{"compound": "CrMo4Ni", "space_group": "P3m1", "method": "BEEF-vdW", "magnetization M [μB per atom]": 0.11}
{"compound": "caesium hexafluoroosmate(V) (CsOsF6)", "space_group": "R-3m", "method": "DD-RSH-CAM", "magnetization M [μB per atom]": 0.38}
{"compound": "Hg3MnSe4", "space_group": "P-43m", "system": "spins alternating (110) planes", "method": "WC", "magnetization M [μB per atom]": 0.00}
{"compound": "Ru2MnMg", "space_group": "R-3m", "method": "DFT (PBEsol)", "magnetization M [μB per atom]": 0.00}
{"compound": "Mn2Hg2STe3", "space_group": "Pmmm", "method": "optB88-vdW", "magnetization M [μB per atom]": 1.19}
{"compound": "Pd6NiBi", "space_group": "P4/mmm", "method": "LDA (VWN)", "magnetization M [μB per atom]": 0.13}
{"compound": "Ni2CoFe5", "space_group": "I4/mmm", "system": "+1% biaxial strain in the (001) plane", "method": "DFT (PBEsol)", "magnetization M [μB per atom]": 1.92}
{"compound": "NbV2S2Se4", "space_group": "P3m1", "system": "spins alternating (11-20) planes", "method": "HLE17", "remark": "doubtful", "magnetization M [μB per atom]": 0.00}
{"compound": "MnLi2GeSe4", "space_group": "I-42m", "system": "spins parallel", "method": "r2SCAN50", "magnetization M [μB per atom]": 0.62}
{"compound": "Np2Rh2Sn", "space_group": "P4/mbm", "system": "+3% uniaxial strain along [001], other dimensions held", "method": "DFT (PBEsol)", "magnetization M [μB per atom]": 1.33}
{"compound": "MgMnSe2", "space_group": "P-4m2", "method": "DFT (r2SCAN)", "magnetization M [μB per atom]": 1.25}
{"compound": "Hf3FeCo2", "space_group": "P-3m1", "system": "+2.25% shear strain between [11-20] and [1-100]", "method": "DFT (PBEsol)", "magnetization M [μB per atom]": 0.30}
{"compound": "In2Fe5Si", "space_group": "Fmmm", "method": "DFT (r2SCAN)", "remark": "not the ground state", "magnetization M [μB per atom]": 0.93}
{"compound": "ReHgF6", "space_group": "R-3", "method": "DFT (r2SCAN)", "magnetization M [μB per atom]": 0.12}
{"compound": "AuFe2Y3", "space_group": "P4/mmm", "system": "on the lattice of Y3Ru2Au", "method": "DFT (PBEsol)", "magnetization M [μB per atom]": 0.41}
{"compound": "Hf2NbCr3N6", "space_group": "P3m1", "method": "DFT (r2SCAN)", "magnetization M [μB per atom]": 0.66}